Computed values

Within PBEsol+D3(BJ), HgZn5O6 (C2/m, #12) is found to have a theoretical band gap of 0.0 eV.
Within PBEsol, Al4Mo (I4/m, #87) is found to have a theoretical band gap of 0.0 eV.
CdGePSb (I2_12_12_1, #24) (cell parameters taken from CdGePAs) was studied in HSE06, where its theoretical band gap equals 0.9 eV.
Within HSEsol, ZrMoNiSi3 (Amm2) is found to have a theoretical band gap of 0.0 eV.
Within vdW-DF-cx, CsBaCO3F (P-6m2) (on the lattice of CsSrCO3F) is found to have a theoretical band gap of 4.7 eV.
Nb2VBi (P4/mmm) was studied in AM05, where its theoretical band gap equals 0.0 eV.
Within LDA, AuPdZr2 (Fm-3m, #225) is found to have a theoretical band gap of 0.0 eV.
Hg4PbSe4Te (I-4m2, #119) (cell parameters taken from CdHg4Se4Te) was studied in evGW0@r2SCAN, where its theoretical band gap equals 0.4 eV.